Computed values

Sr4BaS5 (I4/m) by r²SCAN (remark: doubtful) => effective mass of electrons 0.43 m₀
Lu2CCl2 (R-3m), -2% uniaxial strain along [1-100] by TASK (remark: doubtful) => effective mass of electrons 0.50 m₀
ordered Zr0.75Ti0.25S2 (P-43m) by LDA => effective mass of electrons 0.50 m₀
PbMg5SSe5 (R3) by PBEsol => effective mass of electrons 0.29 m₀
TlLi2AsS4 (I-42m), biaxially strained by +1.5% in the (100) plane by LDA => effective mass of electrons 0.98 m₀
FeCuBr2I2 (P1), biaxially strained by +2% in the (001) plane by PBEsol => effective mass of electrons 4.08 m₀
Zn2PN3 (Cmc21), +1.2% uniaxial strain along [100] by PBEsol => effective mass of electrons 0.32 m₀
Tl5Br4I (C2/m) by OFR2 (remark: doubtful) => effective mass of electrons 0.33 m₀
ordered Mg0.5Zn0.5S0.25Te0.75 (R3m) by PBEsol => effective mass of electrons 0.13 m₀
AgBC4PN3 (R3m), -2.4% [11-20] uniaxial strain by HSE06 => effective mass of electrons 3.43 m₀
Sn3CdO4 (P4mm) by LDA => effective mass of electrons 0.94 m₀
Zn5CaO6 (P3m1) by r²SCAN => effective mass of electrons 0.24 m₀